Relaxed structures from a DFT study of an As dangling bond (backed by two Ga and one As) near the interface of Al2O3 on As-terminated GaAs(001)

They can include metastable forms and reference structures, such as a clean host or a free molecule. Learned potentials proposed many of the starting structures, and made any amorphous part.

A reaction's end (Al56As56ClGa48H4O78, net moment 1 μB), relaxed in r2SCAN:
243
Lattice="11.3358 0 0 0 11.3358 0 -0.0883 -0.3394 31.3893" pbc="T T T"
As 9.626 3.439 0.041
As 3.641 3.489 0.261
As 1.124 6.495 0.273
As 7.555 7.293 0.293
As 0.884 0.388 0.377
H 0.061 5.442 0.532
As 10.344 10.002 0.544
As 4.873 10.131 0.728
As 6.585 0.564 0.91
Ga 8.594 5.262 1.382
Ga 11.18 2.498 1.607
Ga 5.402 2.655 1.737
Ga 2.723 5.242 1.684
Ga 0.056 8.048 1.802
Ga 5.918 8.157 1.864
Ga 2.78 11 1.869
Ga 8.601 10.916 2.071
As 7.099 3.947 2.981
As 4.265 6.709 3.027
As 1.339 3.819 3.139
As 9.863 6.653 3.102
As 1.472 9.46 3.227
As 4.152 1.141 3.265
As 9.966 1.137 3.279
As 7.171 9.51 3.436
Ga 5.683 5.298 4.474
Ga 11.299 5.269 4.535
Ga 8.442 2.549 4.553
Ga 2.9 8.044 4.589
Ga 0.038 10.944 4.609
Ga 5.634 11.013 4.639
Ga 2.744 2.516 4.663
Ga 8.578 8.013 4.696
As 7.089 1.088 5.995
As 4.27 3.913 5.968
As 9.891 3.897 6.002
As 7.065 6.646 6.019
As 1.432 6.651 5.965
As 4.251 9.527 6.006
As 9.981 9.509 6.023
As 1.414 1.021 6.053
Ga 5.668 2.488 7.405
Ga 11.311 2.453 7.41
Ga 2.856 5.288 7.411
Ga 8.496 5.272 7.45
Ga 0.061 8.085 7.411
Ga 5.682 8.12 7.409
Ga 2.849 10.939 7.447
Ga 8.524 10.957 7.379
As 4.286 1.041 8.822
As 9.923 1.022 8.821
As 1.43 3.86 8.804
As 4.266 6.709 8.825
As 9.944 6.699 8.823
As 1.448 9.493 8.841
As 7.117 9.537 8.8
As 7.09 3.856 8.853
Ga 8.517 2.431 10.249
Ga 2.859 2.459 10.225
Ga 0.019 5.268 10.232
Ga 5.693 5.309 10.239
Ga 8.522 8.115 10.23
Ga 0.005 10.911 10.213
Ga 5.727 10.966 10.229
Ga 2.863 8.097 10.272
As 1.448 0.988 11.576
As 4.289 3.893 11.632
As 9.922 3.868 11.644
As 4.326 9.524 11.624
As 7.142 1.016 11.686
As 1.435 6.661 11.667
As 7.133 6.691 11.669
As 9.91 9.526 11.659
Ga 0.005 2.38 12.956
Ga 5.756 2.523 13.035
Ga -0.03 8.068 13.036
Ga 2.923 10.968 12.993
Ga 2.869 5.259 13.096
Ga 8.525 5.265 13.128
Ga 5.727 8.124 13.069
Ga 8.536 10.923 13.148
As 1.441 9.535 14.305
As 4.334 1.101 14.361
As 1.466 3.684 14.356
As 9.96 1.068 14.49
As 4.314 6.729 14.503
As 7.126 3.861 14.578
As 9.953 6.67 14.551
As 7.074 9.515 14.588
Ga 0.242 11.076 15.735
Ga 0.057 5.046 15.771
Ga 2.79 8.211 15.836
Ga 2.948 2.413 15.892
Ga 5.691 11.118 15.88
Ga 8.605 2.465 16.028
Ga 5.565 5.175 15.989
Ga 8.486 8.063 15.998
As 2.161 6.067 16.837
As 10.18 9.537 17.07
As 3.728 10.189 17.125
H 11.256 8.486 17.195
As 1.906 0.621 17.317
As 10.189 3.665 17.415
As 4.112 3.892 17.433
As 7.146 0.985 17.466
As 7.039 6.655 17.503
H 6.102 2.094 17.67
Cl 0.647 6.344 18.515
Al 8.709 5.202 18.596
Al 10.056 9.877 19.451
Al 4.232 10.293 19.493
Al 6.369 7.434 19.72
O 9.619 6.153 19.772
O 5.065 8.775 20.042
O 8.439 10.218 19.991
O 5.317 0.33 20.06
O 8.185 4.295 20.13
O 10.853 8.389 20.098
O 2.581 10.406 20.197
Al 7.261 0.128 20.291
O 2.682 2.031 20.285
O 2.273 7.632 20.334
Al 1.204 9.144 20.444
O 0.077 10.707 20.365
Al 1.46 0.625 20.464
O 5.445 3.28 20.452
O 5.113 6.29 20.466
O 8.208 1.613 20.594
Al 4.409 1.825 20.551
O 0.218 1.992 20.641
Al 1.453 5.985 20.654
Al 7.203 3.082 20.836
O 0.265 4.637 20.778
O 2.774 4.742 20.752
Al 3.956 7.602 20.776
O 7.687 7.827 20.824
Al 1.483 3.321 20.977
Al 9.819 4.782 20.995
Al 9.531 7.463 20.983
Al 4.523 4.73 21.119
Al 9.944 1.687 21.318
Al 7.797 9.207 21.995
O 9.632 3.28 22.117
O 7.193 10.9 22.111
O 9.632 6.089 22.227
O 9.536 8.934 22.221
O 1.046 9.135 22.218
O 1.738 0.646 22.317
O 4.373 1.696 22.33
O 10.111 0.409 22.511
O 1.279 6.414 22.458
O 3.769 7.713 22.515
Al 10.884 10.13 22.451
O 6.963 2.935 22.616
O 4.772 4.543 22.845
O 1.481 3.462 22.916
Al 3.377 0.404 23.029
Al 2.042 7.927 23.013
O 4.118 10.254 22.979
O 6.632 8.531 23.25
Al 4.891 8.823 23.35
Al 5.389 2.635 23.433
Al 8.512 3.077 23.458
Al 1.328 1.828 23.606
Al 1.267 5.106 23.651
Al 7.476 0.237 23.754
Al 9.481 5.952 23.947
O 11.151 10.342 24.241
O 8.597 1.555 24.252
O 5.973 0.941 24.363
O 8.446 4.52 24.412
O 2.732 1.147 24.515
O 8.701 7.408 24.51
Al 10.007 0.428 24.574
O -0.063 1.811 24.635
Al 4.542 5.072 24.584
O 11.065 5.388 24.644
O 2.706 5.642 24.575
O 8.606 10.424 24.577
O 2.022 8.486 24.686
O 4.914 3.338 24.947
Al 6.688 7.675 24.895
O 4.887 8.255 25.015
O 6.239 5.943 25.052
Al 9.076 8.909 25.378
Al 0.746 9.516 25.425
Al 7.456 4.907 25.873
Al 3.431 9.026 25.851
Al 5.591 0.381 26.007
O 4.226 10.61 25.979
Al 2.838 0.557 26.199
O 7.531 8.546 26.309
O 10.693 8.752 26.322
Al -0.044 1.992 26.42
Al 2.675 6.052 26.365
O 1.893 10.348 26.409
O 10.265 0.524 26.521
O 4.084 5.045 26.48
Al 10.795 5.124 26.47
O 8.971 5.63 26.633
Al 4.687 3.4 26.724
O 4.442 1.534 26.846
O 1.688 1.88 26.823
O 6.972 0.085 26.941
O 10.59 3.48 26.978
O 6.508 3.841 26.978
O 1.09 5.633 26.978
O 3.112 7.688 26.988
Al 7.681 8.394 28.027
Al 11.084 8.678 28.138
Al 10.306 0.314 28.291
O 3.717 3.157 28.427
Al 8.815 5.653 28.415
O 7.388 6.722 28.493
Al 1.725 2.371 28.567
O 9.374 8.595 28.649
Al 6.921 0.147 28.658
O 11.189 1.773 28.717
Al 6.781 3.573 28.747
O 10.522 5.508 28.725
O 1.012 7.623 28.719
O 0.173 10.34 28.67
Al 4.425 1.401 28.754
Al 2.937 7.703 28.78
O 8.45 4.018 28.888
Al 1.018 5.742 28.925
O 5.122 -0.236 28.995
O 6.211 1.933 29.009
O 8.78 0.005 29.129
O 2.644 0.885 29.058
Al 10.531 3.539 29.079
O 2.885 5.898 29.095
O 1.051 3.896 29.152
O 4.825 7.78 29.292
O 7.072 9.532 29.251
O 5.629 4.855 29.408
O 2.936 9.428 29.378
Al 1.739 10.74 29.549
Al 3.873 4.487 29.642
Al 6.081 6.558 29.75
Al 4.761 9.541 29.73
Al 8.769 9.723 29.987
H 6.871 0.395 30.842

A reaction's end (Al56As56ClGa48H4O78, net moment 1 μB), relaxed in r2SCAN:
243
Lattice="11.3358 0 0 0 11.3358 0 -0.0883 -0.3394 31.3893" pbc="T T T"
As 9.62 3.47 0.059
As 3.63 3.519 0.278
As 1.119 6.527 0.275
As 7.543 7.319 0.298
As 0.871 0.407 0.382
H 0.057 5.474 0.542
As 10.328 10.026 0.555
As 4.86 10.158 0.738
As 6.573 0.593 0.913
Ga 8.59 5.298 1.397
Ga 11.176 2.531 1.622
Ga 5.395 2.687 1.747
Ga 2.717 5.281 1.692
Ga 0.05 8.083 1.809
Ga 5.912 8.193 1.875
Ga 2.768 11.033 1.881
Ga 8.589 10.952 2.077
As 7.09 3.986 2.994
As 4.257 6.75 3.039
As 9.858 6.693 3.117
As 1.333 3.863 3.152
As 1.461 9.495 3.244
As 4.143 1.177 3.277
As 9.956 1.173 3.289
As 7.163 9.551 3.447
Ga 5.674 5.344 4.487
Ga 8.437 2.592 4.565
Ga 11.295 5.313 4.553
Ga 2.897 8.088 4.605
Ga 0.029 10.988 4.622
Ga 2.739 2.562 4.673
Ga 8.574 8.061 4.709
Ga 5.629 11.056 4.653
As 7.081 1.138 6.011
As 9.883 3.943 6.018
As 4.257 3.968 5.984
As 1.428 6.7 5.987
As 7.056 6.698 6.032
As 4.244 9.578 6.023
As 9.968 9.564 6.041
As 1.404 1.072 6.064
Ga 5.659 2.547 7.414
Ga 11.305 2.504 7.429
Ga 2.849 5.34 7.44
Ga 0.058 8.148 7.422
Ga 5.679 8.177 7.427
Ga 8.516 11.015 7.406
Ga 8.489 5.328 7.46
Ga 2.841 10.996 7.459
As 4.274 1.107 8.831
As 1.419 3.91 8.835
As 4.259 6.776 8.849
As 9.942 6.76 8.825
As 7.107 9.597 8.829
As 9.917 1.085 8.852
As 7.077 3.919 8.865
As 1.436 9.563 8.858
Ga 0.006 5.337 10.245
Ga 8.538 8.179 10.241
Ga 0.005 10.979 10.25
Ga 5.708 11.041 10.243
Ga 2.852 2.508 10.256
Ga 8.505 2.507 10.265
Ga 5.691 5.378 10.26
Ga 2.851 8.172 10.288
As 1.438 1.053 11.634
As 4.273 3.968 11.647
As 4.288 9.624 11.644
As 7.134 1.086 11.697
As 9.892 3.965 11.666
As 1.423 6.731 11.68
As 7.151 6.763 11.678
As 9.92 9.58 11.69
Ga -0.019 2.486 12.964
Ga 5.745 2.599 13.033
Ga 5.742 8.233 13.019
Ga 2.855 5.34 13.113
Ga -0.021 8.122 13.084
Ga 2.882 11.018 13.09
Ga 8.517 5.359 13.193
Ga 8.541 10.998 13.151
As 4.321 1.214 14.387
As 1.406 3.812 14.388
As 4.363 6.83 14.429
As 1.442 9.512 14.435
As 9.976 1.138 14.477
As 7.101 3.924 14.608
As 9.973 6.752 14.646
As 7.067 9.593 14.563
Ga 0.205 11.115 15.802
Ga 5.719 -0.12 15.853
Ga 2.87 2.511 15.883
Ga -0.005 5.082 15.921
Ga 2.951 8.213 15.897
Ga 8.592 2.501 16.021
Ga 5.554 5.32 15.952
Ga 8.486 8.192 16.039
As 2.104 6.025 16.979
As 9.724 10.026 17.081
As 3.816 10.274 17.095
As 1.938 0.692 17.313
As 3.822 4.284 17.35
As 7.139 1.061 17.462
As 10.169 3.633 17.474
As 7.058 6.695 17.502
H 6.101 2.175 17.679
Cl 1.014 8.872 17.97
H 1.72 6.208 18.423
Al 8.705 5.203 18.597
Al 9.94 9.861 19.463
Al 4.203 10.281 19.488
O 9.693 6.098 19.74
Al 6.335 7.401 19.721
O 5.005 8.731 20.001
O 5.311 0.302 20.091
O 8.166 4.295 20.132
O 10.677 8.366 20.095
O 8.309 10.13 20.117
Al 1.108 9.055 20.221
O 2.57 10.373 20.204
O 2.685 1.975 20.288
O 2.186 7.442 20.289
Al 7.2 0.112 20.392
O 5.439 3.242 20.438
O 5.079 6.253 20.447
O -0.008 10.688 20.375
Al 1.447 0.548 20.48
O 8.201 1.578 20.587
Al 4.402 1.79 20.591
O 0.225 1.953 20.641
O 0.313 4.615 20.657
Al 3.889 7.55 20.712
Al 7.205 3.058 20.827
O 2.804 4.657 20.829
Al 1.508 5.887 20.838
O 7.654 7.736 20.833
Al 1.496 3.252 20.966
Al 9.848 4.739 20.954
Al 9.482 7.397 20.986
Al 4.554 4.695 21.149
Al 9.949 1.636 21.305
Al 7.787 9.205 21.934
O 9.648 3.245 22.085
O 1.012 9.062 22.073
O 9.657 6.021 22.215
O 7.147 10.898 22.174
O 1.734 0.615 22.327
O 9.496 8.887 22.26
O 4.369 1.679 22.361
O 3.721 7.713 22.449
Al 10.873 10.074 22.375
O 10.093 0.37 22.507
O 1.27 6.364 22.547
O 6.968 2.898 22.607
O 1.446 3.44 22.919
O 4.815 4.526 22.867
Al 3.369 0.376 23.046
Al 2.005 7.946 22.966
O 4.113 10.231 23.009
O 6.621 8.498 23.214
Al 4.879 8.777 23.308
Al 8.527 3.043 23.438
Al 5.407 2.599 23.463
Al 1.321 1.799 23.607
Al 1.271 5.056 23.736
Al 7.472 0.212 23.803
Al 9.486 5.909 23.941
O 11.166 10.3 24.185
O 8.605 1.531 24.253
O 5.973 0.936 24.398
O 8.449 4.48 24.401
Al 10.017 0.383 24.535
O 2.721 1.129 24.525
O 8.693 7.359 24.5
O 11.265 1.78 24.628
Al 4.562 5.049 24.607
O 2.727 5.575 24.618
O 2.015 8.478 24.645
O 8.614 10.404 24.601
O 11.056 5.35 24.679
Al 6.689 7.642 24.861
O 4.904 3.312 24.965
O 6.246 5.91 25.049
O 4.871 8.203 24.974
Al 9.074 8.868 25.354
Al 0.737 9.495 25.399
Al 3.429 8.991 25.816
Al 7.461 4.87 25.865
Al 5.574 0.352 26.027
O 4.216 10.575 25.985
Al 2.822 0.528 26.207
O 7.523 8.514 26.286
O 10.691 8.726 26.302
Al -0.058 1.964 26.408
Al 2.699 6.013 26.399
O 1.874 10.323 26.395
O 10.274 0.489 26.521
O 4.123 5.032 26.518
Al 10.787 5.102 26.509
O 8.956 5.599 26.632
Al 4.693 3.373 26.742
O 1.67 1.853 26.835
O 6.961 0.054 26.949
O 4.426 1.504 26.858
O 10.581 3.446 26.99
O 6.519 3.807 26.982
O 1.104 5.592 26.984
O 3.109 7.672 26.977
Al 7.674 8.387 28.007
Al 11.082 8.666 28.119
Al 10.299 0.293 28.292
O 3.723 3.14 28.438
Al 8.802 5.642 28.41
O 7.385 6.719 28.498
Al 1.695 2.345 28.579
O 9.371 8.584 28.634
Al 6.915 0.124 28.666
O 11.173 1.75 28.746
O 10.519 5.499 28.683
O 1.006 7.605 28.702
O 0.168 10.321 28.676
Al 4.415 1.385 28.764
Al 6.782 3.555 28.754
Al 2.927 7.696 28.773
O 8.45 4.007 28.9
Al 1.016 5.724 28.918
O 5.112 -0.251 29.004
O 6.206 1.916 29.015
O 8.774 -0.012 29.135
O 2.633 0.874 29.075
Al 10.515 3.518 29.08
O 2.882 5.885 29.083
O 1.036 3.88 29.161
O 7.068 9.517 29.243
O 4.813 7.771 29.299
O 5.635 4.847 29.413
O 2.921 9.415 29.388
Al 3.876 4.48 29.639
Al 1.726 10.728 29.562
Al 4.743 9.53 29.74
Al 6.078 6.556 29.751
Al 8.764 9.7 29.983
H 6.863 0.416 30.846

A reaction's end (Al56As56ClGa48H4O78, net moment 1 μB), relaxed in r2SCAN:
243
Lattice="11.3358 0 0 0 11.3358 0 -0.0883 -0.3394 31.3893" pbc="T T T"
As 9.617 3.462 0.045
As 3.633 3.513 0.264
As 1.115 6.522 0.273
As 7.542 7.304 0.301
As 0.874 0.402 0.38
H 0.05 5.468 0.525
As 10.33 10.02 0.546
As 4.859 10.149 0.732
As 6.569 0.584 0.916
Ga 8.579 5.277 1.391
Ga 11.167 2.512 1.609
Ga 5.384 2.673 1.747
Ga 2.707 5.263 1.685
Ga 0.041 8.065 1.81
Ga 5.903 8.172 1.866
Ga 2.764 11.015 1.878
Ga 8.584 10.933 2.071
As 7.082 3.963 2.994
As 4.248 6.727 3.032
As 1.324 3.836 3.141
As 9.846 6.67 3.113
As 1.453 9.477 3.242
As 4.134 1.156 3.277
As 9.948 1.154 3.283
As 7.155 9.527 3.438
Ga 5.661 5.318 4.483
Ga 11.283 5.281 4.541
Ga 8.424 2.562 4.562
Ga 2.885 8.057 4.598
Ga 0.014 10.964 4.619
Ga 5.621 11.025 4.646
Ga 2.721 2.534 4.67
Ga 8.559 8.033 4.705
As 7.071 1.101 6.007
As 4.242 3.937 5.98
As 9.873 3.91 6.012
As 1.417 6.66 5.975
As 7.044 6.667 6.031
As 4.24 9.537 6.016
As 9.956 9.532 6.037
As 1.387 1.043 6.065
Ga 5.641 2.505 7.403
Ga 11.282 2.469 7.435
Ga 2.83 5.302 7.438
Ga 0.044 8.102 7.406
Ga 5.668 8.135 7.436
Ga 2.831 10.954 7.44
Ga 8.5 10.976 7.407
Ga 8.475 5.288 7.452
As 4.259 1.057 8.817
As 1.401 3.871 8.841
As 7.064 3.87 8.849
As 9.93 6.717 8.816
As 1.434 9.509 8.832
As 7.096 9.556 8.839
As 9.895 1.042 8.859
As 4.245 6.725 8.856
Ga 2.83 2.444 10.243
Ga 8.534 8.13 10.242
Ga 0.001 10.914 10.217
Ga 5.685 11 10.247
Ga 8.466 2.457 10.274
Ga -0.018 5.297 10.252
Ga 5.675 5.305 10.253
Ga 2.84 8.133 10.285
As 1.428 0.971 11.615
As 4.267 3.868 11.642
As 7.088 1.043 11.718
As 9.866 3.909 11.661
As 1.406 6.703 11.678
As 7.124 6.706 11.656
As 9.935 9.535 11.676
As 4.265 9.587 11.654
Ga 11.265 2.368 12.923
Ga 2.84 5.262 13.046
Ga 5.744 8.197 13.003
Ga 5.674 2.498 13.117
Ga -0.005 8.107 13.111
Ga 8.538 10.949 13.118
Ga 2.864 10.972 13.123
Ga 8.476 5.305 13.177
As 1.419 3.679 14.284
As 4.355 6.734 14.37
As 4.277 1.09 14.54
As 9.956 1.052 14.477
As 1.437 9.518 14.516
As 7.142 9.498 14.52
As 7.062 3.872 14.623
As 9.929 6.723 14.594
Ga 11.267 4.971 15.674
Ga 3.006 8.166 15.827
Ga 0.092 11.007 15.925
Ga 5.811 11.047 15.886
Ga 8.545 2.411 16.008
Ga 2.784 2.462 15.958
Ga 5.559 5.313 15.978
Ga 8.574 8.198 16.109
As 2.091 5.993 16.656
As 4.319 9.663 17.191
As 9.592 10.105 17.158
As 3.753 4.324 17.347
As 10.058 3.726 17.367
As 1.485 0.975 17.452
As 7.088 1.037 17.511
As 7.018 6.745 17.512
H 5.966 2.106 17.611
H 0.401 2.057 17.658
Cl 0.734 6.353 18.44
Al 8.655 5.264 18.618
Al 10.026 9.858 19.448
Al 4.256 10.251 19.524
O 9.655 6.151 19.757
Al 6.372 7.446 19.767
O 5.3 0.321 20.07
O 8.168 4.321 20.131
O 10.875 8.371 20.065
O 8.398 10.161 20.145
O 2.567 10.397 20.115
O 5.101 8.783 20.204
Al 7.245 0.139 20.323
O 2.691 2.041 20.272
O 2.294 7.62 20.336
Al 1.448 0.627 20.407
O 5.435 3.268 20.415
Al 1.206 9.136 20.427
O 0.053 10.695 20.411
O 5.117 6.274 20.467
O 8.216 1.619 20.58
Al 4.405 1.81 20.572
O 0.215 2.002 20.628
O 0.281 4.642 20.737
Al 1.472 5.985 20.655
Al 7.201 3.085 20.821
O 2.784 4.739 20.756
Al 3.966 7.577 20.821
O 7.723 7.78 20.838
Al 1.49 3.32 20.971
Al 9.835 4.782 20.978
Al 9.561 7.457 20.99
Al 4.529 4.717 21.118
Al 9.947 1.689 21.311
Al 7.84 9.263 21.912
O 9.633 3.288 22.099
O 7.17 10.945 22.141
O 9.666 6.079 22.219
O 9.573 8.936 22.217
O 1.074 9.133 22.204
O 1.742 0.652 22.283
O 4.373 1.697 22.341
Al 10.916 10.153 22.416
O 10.112 0.427 22.516
O 1.284 6.411 22.455
O 6.961 2.937 22.6
O 3.777 7.686 22.552
O 4.78 4.535 22.84
O 1.478 3.465 22.9
Al 3.366 0.4 23.022
Al 2.05 7.926 23.019
O 4.095 10.246 22.95
O 6.661 8.561 23.216
Al 4.919 8.838 23.319
Al 5.397 2.629 23.443
Al 8.512 3.084 23.443
Al 1.321 1.825 23.579
Al 1.271 5.104 23.649
Al 7.478 0.246 23.776
Al 9.491 5.954 23.937
O 11.181 10.368 24.218
O 8.598 1.571 24.254
O 5.973 0.959 24.375
O 8.448 4.528 24.398
O 2.714 1.143 24.502
O 8.713 7.411 24.498
Al 10.017 0.438 24.551
O -0.063 1.832 24.617
Al 4.55 5.082 24.576
O 11.071 5.389 24.642
O 2.71 5.641 24.57
O 8.627 10.441 24.583
O 2.028 8.493 24.688
O 4.916 3.348 24.948
Al 6.709 7.692 24.859
O 6.244 5.957 25.032
O 4.913 8.284 24.994
Al 9.087 8.915 25.361
Al 0.754 9.534 25.412
Al 3.45 9.03 25.832
Al 7.458 4.921 25.859
Al 5.585 0.392 26.012
O 4.221 10.623 25.968
Al 2.83 0.566 26.193
O 7.544 8.553 26.293
O 10.701 8.768 26.306
Al -0.04 2.011 26.396
Al 2.683 6.063 26.357
O 1.889 10.361 26.412
O 10.278 0.543 26.515
O 4.093 5.061 26.476
Al 10.8 5.134 26.468
O 8.973 5.638 26.624
Al 4.69 3.414 26.724
O 4.436 1.545 26.844
O 1.685 1.894 26.821
O 6.968 0.091 26.938
O 10.597 3.49 26.978
O 6.513 3.858 26.972
O 1.097 5.644 26.972
O 3.129 7.698 26.979
Al 7.687 8.412 28.012
Al 11.091 8.698 28.122
Al 10.311 0.336 28.283
O 3.725 3.173 28.425
Al 8.817 5.668 28.405
O 7.396 6.743 28.493
Al 1.713 2.382 28.567
O 9.382 8.613 28.636
Al 6.922 0.159 28.655
O 11.19 1.789 28.736
Al 6.785 3.588 28.741
O 10.525 5.524 28.714
O 1.016 7.638 28.704
O 0.173 10.357 28.669
Al 4.424 1.417 28.751
Al 2.94 7.719 28.771
O 8.454 4.033 28.885
Al 1.021 5.757 28.915
O 5.121 -0.222 28.996
O 6.213 1.948 29.003
O 8.784 0.027 29.122
O 2.642 0.903 29.062
Al 10.531 3.555 29.078
O 2.887 5.915 29.094
O 1.052 3.914 29.151
O 7.083 9.549 29.242
O 4.828 7.8 29.291
O 5.633 4.872 29.404
O 2.933 9.443 29.376
Al 1.737 10.757 29.547
Al 3.877 4.504 29.638
Al 6.085 6.577 29.745
Al 4.753 9.558 29.731
Al 8.78 9.744 29.97
H 6.856 0.414 30.849

A reaction's end (Al56As56ClGa48H3O78), relaxed in r2SCAN:
242
Lattice="11.3358 0 0 0 11.3358 0 -0.0883 -0.3394 31.3893" pbc="T T T"
As 9.625 3.46 0.054
As 3.64 3.512 0.274
As 1.123 6.518 0.281
As 7.552 7.308 0.308
As 0.88 0.401 0.387
H 0.057 5.465 0.533
As 10.337 10.018 0.557
As 4.866 10.149 0.74
As 6.577 0.583 0.924
Ga 8.588 5.279 1.397
Ga 11.174 2.513 1.62
Ga 2.715 5.263 1.695
Ga 5.393 2.673 1.754
Ga 0.05 8.065 1.816
Ga 5.911 8.175 1.875
Ga 2.771 11.016 1.885
Ga 8.592 10.934 2.082
As 7.089 3.966 2.999
As 4.255 6.73 3.041
As 9.854 6.672 3.119
As 1.33 3.838 3.151
As 1.461 9.478 3.247
As 4.141 1.159 3.282
As 9.955 1.155 3.293
As 7.161 9.53 3.449
Ga 5.669 5.321 4.489
Ga 11.289 5.285 4.55
Ga 8.431 2.566 4.569
Ga 2.891 8.062 4.607
Ga 0.023 10.963 4.626
Ga 2.73 2.536 4.678
Ga 8.567 8.035 4.711
Ga 5.625 11.031 4.655
As 7.076 1.108 6.014
As 4.25 3.94 5.985
As 9.878 3.915 6.02
As 1.421 6.667 5.982
As 7.051 6.67 6.037
As 4.24 9.548 6.025
As 9.963 9.534 6.043
As 1.397 1.043 6.071
Ga 5.648 2.513 7.413
Ga 11.292 2.468 7.434
Ga 2.836 5.307 7.44
Ga 0.047 8.105 7.418
Ga 5.671 8.144 7.432
Ga 8.506 10.98 7.408
Ga 8.48 5.293 7.463
Ga 2.834 10.961 7.461
As 4.269 1.069 8.833
As 1.408 3.873 8.836
As 9.932 6.722 8.83
As 7.098 9.561 8.835
As 9.903 1.045 8.856
As 7.068 3.878 8.864
As 4.249 6.737 8.85
As 1.428 9.514 8.85
Ga 8.525 8.137 10.248
Ga -0.014 10.916 10.235
Ga 2.837 2.464 10.253
Ga 8.484 2.461 10.273
Ga -0.012 5.288 10.25
Ga 5.677 5.331 10.255
Ga 2.844 8.133 10.289
Ga 5.701 11.006 10.252
As 1.424 0.987 11.607
As 4.271 3.91 11.649
As 4.276 9.589 11.648
As 7.121 1.042 11.721
As 9.87 3.914 11.671
As 1.414 6.685 11.675
As 7.124 6.718 11.676
As 9.901 9.54 11.697
Ga 11.266 2.371 12.932
Ga 5.744 8.212 13.02
Ga 5.726 2.547 13.066
Ga 2.843 5.28 13.091
Ga 11.298 8.069 13.071
Ga 2.868 10.986 13.089
Ga 8.48 5.31 13.191
Ga 8.524 10.95 13.187
As 1.409 3.68 14.309
As 4.308 1.151 14.432
As 4.357 6.785 14.426
As 1.417 9.485 14.417
As 9.986 1.056 14.517
As 7.083 3.869 14.64
As 9.931 6.718 14.614
As 7.076 9.513 14.599
Ga 11.246 4.946 15.715
Ga 2.95 8.235 15.834
Ga 2.83 2.445 15.915
Ga 0.149 10.95 15.889
Ga 5.709 11.126 15.886
Ga 5.568 5.311 15.983
Ga 8.576 2.417 16.054
Ga 8.577 8.203 16.125
As 2.095 6.013 16.66
As 9.628 10.113 17.155
As 3.747 10.211 17.156
As 3.75 4.318 17.34
As 1.887 0.614 17.358
As 10.163 3.623 17.439
As 7.07 1.029 17.522
As 7.067 6.692 17.516
H 5.974 2.119 17.663
Cl 0.735 6.316 18.451
Al 8.713 5.203 18.604
Al 10.033 9.85 19.45
Al 4.235 10.274 19.528
Al 6.388 7.41 19.743
O 9.667 6.127 19.762
O 5.307 0.312 20.098
O 8.187 4.297 20.136
O 10.87 8.359 20.068
O 5.079 8.759 20.06
O 8.403 10.15 20.146
O 2.572 10.379 20.198
Al 7.251 0.128 20.329
O 2.696 2.013 20.289
O 2.286 7.606 20.332
O 5.443 3.263 20.429
Al 1.198 9.117 20.445
O 0.06 10.681 20.419
Al 1.46 0.602 20.466
O 5.122 6.271 20.47
O 8.224 1.604 20.591
Al 4.413 1.805 20.59
O 0.23 1.978 20.641
Al 1.481 5.965 20.663
Al 7.21 3.072 20.829
O 0.291 4.623 20.757
O 2.794 4.719 20.763
Al 3.968 7.582 20.785
O 7.717 7.77 20.832
Al 1.499 3.301 20.981
Al 9.843 4.764 20.989
Al 9.559 7.438 20.986
Al 4.539 4.714 21.132
Al 9.957 1.672 21.321
Al 7.844 9.247 21.913
O 9.648 3.27 22.113
O 7.178 10.929 22.148
O 9.668 6.066 22.225
O 9.571 8.916 22.223
O 1.062 9.109 22.22
O 1.75 0.639 22.322
O 4.377 1.699 22.359
Al 10.908 10.13 22.435
O 10.117 0.409 22.527
O 1.303 6.397 22.462
O 3.789 7.708 22.52
O 6.972 2.928 22.61
O 1.491 3.454 22.917
O 4.794 4.536 22.852
Al 3.383 0.397 23.047
Al 2.064 7.915 23.02
O 4.129 10.252 22.972
O 6.668 8.544 23.217
Al 4.929 8.829 23.329
Al 5.411 2.623 23.456
Al 8.524 3.071 23.454
Al 1.335 1.821 23.609
Al 1.284 5.095 23.66
Al 7.486 0.234 23.782
Al 9.5 5.944 23.944
O 11.179 10.347 24.234
O 8.606 1.558 24.264
O 5.984 0.951 24.386
O 8.46 4.516 24.408
O 2.734 1.143 24.526
O 8.722 7.4 24.506
Al 10.023 0.425 24.568
O -0.054 1.816 24.637
Al 4.564 5.075 24.589
O 2.724 5.638 24.58
O 8.631 10.429 24.593
O 11.082 5.383 24.65
O 2.045 8.485 24.69
Al 6.722 7.68 24.864
O 4.93 3.342 24.959
O 6.257 5.947 25.044
O 4.92 8.267 24.999
Al 9.098 8.904 25.37
Al 0.765 9.518 25.421
Al 3.461 9.02 25.841
Al 7.47 4.91 25.869
Al 5.596 0.383 26.024
O 4.235 10.611 25.986
Al 2.842 0.556 26.212
O 7.553 8.543 26.299
O 10.713 8.752 26.317
Al -0.035 1.997 26.419
Al 2.694 6.055 26.368
O 1.898 10.35 26.418
O 10.28 0.53 26.529
O 4.104 5.052 26.487
Al 10.809 5.127 26.477
O 8.982 5.631 26.632
Al 4.701 3.406 26.736
O 1.694 1.883 26.836
O 4.447 1.537 26.857
O 6.98 0.084 26.951
O 10.603 3.483 26.985
O 6.524 3.849 26.984
O 1.108 5.634 26.981
O 3.138 7.691 26.988
Al 7.694 8.405 28.019
Al 11.099 8.688 28.133
Al 10.316 0.324 28.298
O 3.735 3.166 28.437
Al 8.826 5.663 28.413
O 7.404 6.736 28.5
Al 1.722 2.374 28.58
O 9.389 8.606 28.645
Al 6.931 0.151 28.667
O 11.194 1.781 28.739
O 10.534 5.519 28.72
O 1.026 7.63 28.713
O 0.182 10.348 28.68
Al 4.434 1.41 28.764
Al 6.795 3.581 28.753
Al 2.949 7.712 28.78
O 8.465 4.027 28.893
Al 1.031 5.75 28.924
O 5.13 -0.227 29.007
O 6.223 1.941 29.015
O 8.79 0.016 29.138
O 2.652 0.896 29.073
Al 10.536 3.549 29.085
O 2.896 5.907 29.102
O 1.058 3.905 29.161
O 4.835 7.792 29.3
O 7.087 9.539 29.251
O 5.644 4.866 29.415
O 2.942 9.436 29.386
Al 3.887 4.498 29.649
Al 1.746 10.749 29.56
Al 4.763 9.551 29.741
Al 6.094 6.571 29.754
Al 8.783 9.73 29.984
H 6.863 0.415 30.857
